First-principles data

r2SCAN+D3(BJ) gives Hf5N4(100) surface (I4/m, No. 87) (14.2 Å thick film) a work function of 2.79 eV.
HSE06 hybrid DFT gives a slab model of the (100) surface of SrS3 (approx. thickness 13 Å, O instead of the outermost S) (remark: doubtful: the cells may differ in a second way, such as a distortion that only some of them made, so their differences needn't come from the stated change) an E_vac − E_CBM of 2.50 eV.
r2SCAN meta-GGA predicts that ordered Tl2CSe2.5S0.5 (P1, No. 1) (remark: doubtful) has a me* of 1.45 m0.
GGA-PBEsol predicts that tin incorporated on the silicon sublattice (site 5 of 8) in GeSi4C2 (Cm, No. 8) (1 in every 24 substituted) has a density of states within about 0.4 eV of the Fermi energy of 0.236 states/eV per atom.